DFT results

Q: What does B3LYP-D4/C-PCM give for the first intermediate in the aqueous cleavage of the Si-H bond of SiF3-H by NH2O⁻ (3 further explicit waters, etchant at 1 mol/L, associative path; at this point: adduct)?
A: The Si(central)–H(leaving) bond length is 1.476 Å, the d(Si–O) of the new bond is 1.689 Å and the entering group–reaction centre–leaving group bond angle is 124 deg.